YCo3Si7 (space group R-3c) | DFT (r2SCAN) | interband ε2 (0.5 eV): 11 | interband ε2 (0.75 eV): 15 | interband ε2 (1 eV): 23 | interband ε2 (1.25 eV): 24 | interband ε2 (1.5 eV): 19 | interband ε2 (2 eV): 24